## Zn4O3S in I-42m
r2SCAN meta-GGA results
remark: signs depend on the cell's orientation
Pockels coefficient r63: -2.74 pm/V
Pockels coefficient r41: -2.71 pm/V

## ordered AgCd0.5Zn1.5GaS4 in P1
r2SCAN meta-GGA results
remark: signs depend on the cell's orientation
Pockels coefficient r42: -0.31 pm/V
Pockels coefficient r13: 0.24 pm/V
Pockels coefficient r51: 0.23 pm/V
Pockels coefficient r22: 0.12 pm/V
Pockels coefficient r43: -0.06 pm/V
Pockels coefficient r41: -0.03 pm/V